Simulation summary

1. intermetallic VCr₇ (I4/mmm), pressurized to 6 GPa: r2SCAN+SOC volume per atom 11.3 Å³/atom
2. strontium cobalt tungsten oxide (Sr₂CoWO₆) (Fm3̄m), +1.6% equibiaxial strain in (001): hybrid DFT (HSE06) magnetic moment per atom 0.30 μB/atom